Simulation summary

monoclinic HfO2 (P21/c), Fe interstitial (Fe_{i}), lowest-energy configuration for each charge state by HSE06 (remark: not checked against measurements) → relaxation volume in charge state +2 with the Fermi level at the valence band maximum 7.1 Å³, V_rel (q = +2, EF = CBM) 7.2 Å³